Task: estimate the LAK on r2SCAN geometries result for a Zn atom (bonded to 4 O at 1.94 to 2.04 Å) in low-density amorphous InGaZnO4 (5.24 g/cm³) (non-defective cell, melt-quench realization 7) (remark: such values missed their lab check; a learned potential made the glass).
Answer: ⁶⁷Zn NMR quadrupolar coupling parameter C_Q -8.8 MHz